{"compound": "Co on Si sites of the (101) twin boundary in the C54 polymorph of TiSi2", "system": "1.24 solutes/nm², a < b < c setting", "method": "r2SCAN", "nearest-neighbour Co–Si spacing (minimum) [angstrom]": 2.35, "nearest-neighbour Co–Ti spacing (minimum) [angstrom]": 2.57, "QTAIM (Bader) atomic charge of the Co solute [e]": -0.39, "segregation-induced normal expansion of the grain boundary, relative to the undecorated boundary [angstrom]": -0.01}